DFT results

[rev-vdW-DF2] elementary step CH2C(CH)NH2* → CH2C(CH)NH* + H* on the Al/Cu-terminated θ-CuAl2(101) surface: length of the breaking N-H bond in the transition state = 1.48 Å, rigid-slab imaginary frequency at the first-order saddle point, given as a positive number = 1312 cm⁻¹, net QTAIM charge on the adsorbate in the transition state = -1.81 e, ZPE correction to the forward barrier = -0.21 eV